{"compound": "bare Rh(111) surface", "system": "surface Rh atom (bonded to 9 Rh, and to O of the adsorbate; 0.1 Å above the adsorbate-free surface's top heavy atom; one of 4 alike) beside reacted RuO4 (split into O3Ru (on Rh) and O (on Rh)), adsorbate coverage of 1.01 per nm²", "method": "r2SCAN+rVV10", "remark": "other products may be lower", "length of the shortest rhodium–rhodium bond [Å]": 2.63, "maximum bond distance r_max(Rh–Rh) [Å]": 2.82, "rhodium–oxygen bond distance to the adsorbate [Å]": 1.97}